Computed values

Formula; Symmetry; Case; expt.; Functional; Remark; Result
Ba4Al6O12Te; I-43m; -; -; DFT-HSE06; -; "density 3.873 g/cm³; mean distance to the nearest neighbour 1.997 Å; lattice constant a 9.597 Å; mean distance from the Ba site to its 3 nearest neighbours 2.729 Å"
WNb₆; C2/m, #12; -; -; DFT-r2SCAN; -; "density 9.980 g/cm³; mean distance to the nearest neighbour 2.804 Å; lattice constant a 18.83 Å; lattice constant b 4.621 Å; lattice constant c 2.850 Å; β of the conventional cell 95.85 °"
In₄B₂N₄AsP; Cm, #8; -; -; DFT-r2SCAN; -; "density 6.112 g/cm³; mean distance to the nearest neighbour 1.857 Å; lattice constant a 6.242 Å; lattice constant b 9.710 Å; lattice constant c 6.240 Å; β of the conventional cell 112.5 °"
C₁₆H₁₂O₂Se₉; P1̄, #2; -; -; rVV10; -; "density 2.896 g/cm³; mean distance to the nearest neighbour 1.346 Å; lattice constant a 6.635 Å; lattice constant b 10.36 Å; lattice constant c 16.75 Å; mean distance from the Se site to its 2 nearest neighbours 1.945 Å"
L12 Ni₃Sn; Pm3̄m, #221; under uniaxial strain of -2.4% in the [001] direction; -; DFT-r2SCAN; -; "density 9.795 g/cm³; mean distance to the nearest neighbour 2.591 Å; shortest distance from Sn to its first shell of neighbours 2.591 Å; longest distance from Sn to its first shell of neighbours 2.634 Å; mean transverse strain 0.892 %"
BeCu₃Te₄; P4̄3m, #215; -; -; DFT-r2SCAN; -; "density 6.066 g/cm³; mean distance to the nearest neighbour 2.463 Å; lattice constant a 5.793 Å; mean distance from the Te site to its 4 nearest neighbours 2.509 Å"
ScCu₂GeP; I4mm, #107; -; -; DFT-PBEsol; -; "density 6.285 g/cm³; mean distance to the nearest neighbour 2.430 Å; lattice constant a 3.744 Å; lattice constant c 10.39 Å; mean distance from the Sc site to its 16 nearest neighbours 3.048 Å"
BaPbCu₂Se₂F₂; P4mm, #99; -; -; DFT-PBEsol; -; "density 7.395 g/cm³; mean distance to the nearest neighbour 2.529 Å; lattice constant a 4.098 Å; lattice constant c 8.925 Å; mean distance from the Pb site to its 4 nearest neighbours 2.564 Å"
Sr4SbPBr2; P21/m; -; -; DFT-HSE06; -; "density 3.929 g/cm³; mean distance to the nearest neighbour 3.125 Å; lattice constant a 9.156 Å; lattice constant b 4.612 Å; lattice constant c 13.27 Å; β of the conventional cell 91.05 °"
PtCu; Pm3̄m, #221; -; PtCu (rhombohedral mineral, R-3m): density = 15.63 g/cm³ (calculated from X-ray cell); DFT-r2SCAN; -; "density 16.01 g/cm³; mean distance to the nearest neighbour 2.593 Å; lattice constant a 2.994 Å; mean distance from the Cu site to its 8 nearest neighbours 2.593 Å"
AgBGeSe₄; I4̄, #82; -; -; DFT-HSE06; -; "density 5.139 g/cm³; mean distance to the nearest neighbour 2.194 Å; lattice constant a 5.888 Å; lattice constant c 9.453 Å; mean distance from the Se site to its first shell of neighbours 2.063 Å"
MoF6; P-31m; -; MoF6 (orthorhombic, Pnma): density = 3.519 g/cm³ (77.16 K); r2SCAN+D3(BJ); -; "density 3.659 g/cm³; mean distance to the nearest neighbour 1.836 Å; lattice constant a 4.886 Å; lattice constant c 4.609 Å; mean distance from the Mo site to its 6 nearest neighbours 1.836 Å"
TaNO₂F₆; C2/m, #12; -; -; r2SCAN+D3(BJ); -; "density 4.261 g/cm³; mean distance to the nearest neighbour 1.677 Å; mean distance from the Ta site to its 6 nearest neighbours 1.912 Å"
ordered Nb₀.₅Ta₀.₅Ir₃; P6̄m2, #187; -; -; DFT-r2SCAN; -; "density 19.91 g/cm³; mean distance to the nearest neighbour 2.738 Å; lattice constant a 5.549 Å; lattice constant c 4.463 Å; mean distance from the Ta site to its 12 nearest neighbours 2.769 Å"
HfPt₂S₂Se₄; P3̄m1, #164; -; -; r2SCAN+D3(BJ); -; "density 7.967 g/cm³; mean distance to the nearest neighbour 2.518 Å; lattice constant a 3.680 Å; lattice constant c 16.86 Å; mean distance from the Hf site to its 6 nearest neighbours 2.549 Å"
KAsTe₃; Immm, #71; -; -; DFT-r2SCAN; -; "density 4.577 g/cm³; mean distance to the nearest neighbour 2.828 Å; lattice constant a 8.077 Å; lattice constant b 8.112 Å; lattice constant c 11.00 Å; mean distance from the Te site to its first shell of neighbours 2.632 Å"
Na₂YScTe₄; P2/m, #10; -; -; DFT-PBEsol; -; "density 4.873 g/cm³; mean distance to the nearest neighbour 3.017 Å; lattice constant a 7.394 Å; lattice constant b 4.270 Å; lattice constant c 7.845 Å; β of the conventional cell 108.3 °"
Ti₂MnCdC; P4/mmm, #123; -; -; DFT-r2SCAN; doubtful: a missing or small moment may come from starting with too little spin, or none; "density 6.669 g/cm³; mean distance to the nearest neighbour 2.170 Å; lattice constant a 4.291 Å; lattice constant c 3.720 Å; mean distance from the Ti site to its 2 nearest neighbours 2.146 Å"
ordered Hg₀.₂Cd₀.₈Te; R3m, #160; -; -; DFT-PBEsol; -; "density 6.237 g/cm³; mean distance to the nearest neighbour 2.813 Å; lattice constant a 4.597 Å; lattice constant c 56.22 Å; mean distance from the Cd site to its 4 nearest neighbours 2.813 Å"
La₂Ru₃CoZn₄; P4̄m2, #115; -; -; DFT-r2SCAN; -; "density 8.148 g/cm³; mean distance to the nearest neighbour 2.597 Å; lattice constant a 4.468 Å; lattice constant c 9.205 Å; mean distance from the Zn site to its 5 nearest neighbours 2.475 Å"
BeTiIrGa; F4̄3m, #216; -; -; DFT-HSE06; -; "density 10.01 g/cm³; mean distance to the nearest neighbour 2.580 Å; lattice constant a 5.959 Å; mean distance from the Be site to its 8 nearest neighbours 2.580 Å"
HfAlGa₂; P4/mmm, #123; -; -; DFT-PBEsol; -; "density 8.561 g/cm³; mean distance to the nearest neighbour 2.856 Å; lattice constant a 4.104 Å; lattice constant c 3.972 Å; mean distance from the Al site to its 12 nearest neighbours 2.871 Å"
CoW; Pm3̄m, #221; -; -; DFT-PBEsol; not the ground state; "density 15.40 g/cm³; mean distance to the nearest neighbour 2.571 Å; lattice constant a 2.969 Å; mean distance from the W site to its 8 nearest neighbours 2.571 Å"
Gd2Ni8GaGe; Immm; -; -; DFT-PBEsol; -; "density 9.393 g/cm³; mean distance to the nearest neighbour 2.473 Å; lattice constant a 4.970 Å; lattice constant b 7.932 Å; lattice constant c 8.309 Å; mean distance from the Ga site to its 8 nearest neighbours 2.429 Å"